First-principles data

B11 TiAu [P4/nmm], +1.6% uniaxial strain along [001]; CHGNet 0.3.0 (machine-learned potential) (remark: doubtful: it relaxed to a cell whose proportions differ from the given one's by over 8%); E$_{strain}$: 0.813 meV/atom; uniaxial stress (tension positive): 0.971 GPa
ZrMnGe [#139], uniaxial strain ε = +1.5% along [001]; LDA (remark: doubtful); E$_{strain}$: 1.993 meV/atom; uniaxial stress (tension positive): 2.077 GPa
CdZnGeSe$_4$ [#82], -4.5% biaxial strain in (001), no Poisson relaxation; PBEsol; E$_{strain}$: 40.73 meV/atom; average in-plane normal stress (+ tensile, − compressive): -6.380 GPa
TiPt$_2$Se$_3$Te$_3$ [#157], (0001) in-plane biaxial strain of -1.2%; r²SCAN+D3(BJ); E$_{strain}$: 2.063 meV/atom; average in-plane normal stress (+ tensile, − compressive): -1.140 GPa
NpSi$_2$ [#15], (010) in-plane biaxial strain of +2%; PET-OMat-S (machine-learned potential); E$_{strain}$: 9.974 meV/atom; average in-plane normal stress (+ tensile, − compressive): 4.150 GPa
LaCuAg$_3$Si$_2$ [#38], (001) in-plane biaxial strain of -1.5%; PBEsol (remark: doubtful); E$_{strain}$: 2.976 meV/atom
ordered Sn$_{0.6}$Si$_{0.4}$ [#160], uniaxial strain ε = +0.8% along [11$\bar{2}$0]; PET-OMAD-S (machine-learned potential); E$_{strain}$: 0.330 meV/atom; uniaxial stress (tension positive): 0.490 GPa
KNbO3 [Amm2], +4.5% shear strain between [001] and [100]; PBEsol; E$_{strain}$: 6.728 meV/atom; tangential stress: 3.805 GPa
Sn$_2$GePb [#187], (10$\bar{1}$0) in-plane biaxial strain of +0.8%; SevenNet-0 (machine-learned potential); E$_{strain}$: 0.409 meV/atom; average in-plane normal stress (+ tensile, − compressive): 0.229 GPa
SnO$_2$ [#87], shear strain of +2.25% between the [100] and [001] directions; r2SCAN; E$_{strain}$: 1.540 meV/atom; tangential stress: 1.434 GPa
Nb$_5$Te$_4$ [#87], uniaxial strain ε = +3% along [001]; PET-OMat-S (machine-learned potential); E$_{strain}$: 2.556 meV/atom; uniaxial stress (tension positive): 1.187 GPa
BiNbO$_4$ [#15], (010) in-plane biaxial strain of +1.5%; r2SCAN; E$_{strain}$: 4.885 meV/atom; average in-plane normal stress (+ tensile, − compressive): 4.129 GPa
GaB$_3$N$_2$P$_2$, isolated sheet, uniaxially strained in-plane by -2%, normal to a shortest lattice vector; HSE06; E$_{strain}$: 5.160 meV/atom; uniaxial stress as force per unit width (positive for tension): -4.159 N/m
ordered RuGe$_{0.5}$Si$_{0.5}$ [#4], (010) in-plane biaxial strain of +1.2%; PBEsol; E$_{strain}$: 3.192 meV/atom; average in-plane normal stress (+ tensile, − compressive): 3.268 GPa
CsGeO$_6$Cl [#149], uniaxial strain ε = -1.6% along [11$\bar{2}$0]; PBEsol; E$_{strain}$: 1.820 meV/atom; uniaxial stress (tension positive): -2.270 GPa
TiRuSi [#62], +2% strain along the [010] axis, no transverse cell relaxation; r²SCAN+D3(BJ); E$_{strain}$: 5.735 meV/atom; uniaxial stress (tension positive): 6.149 GPa